With DD-PBE0 on HSE06 geometries, we obtain for Os on Mg's site in MgO (Fm-3m) (charge -1, spin 1/2, about D4h symmetry, nucleus: Mg with 6 O at 1.90 to 2.13 Å, 4.33 Å from the atom with the most spin, mean of 2 alike) (remark: the isotropic part lacks core polarization) a ²⁵Mg isotropic hyperfine coupling constant of -8.67 MHz and a ²⁵Mg axial hyperfine parameter b (A∥ = a + 2b) of -0.53 MHz.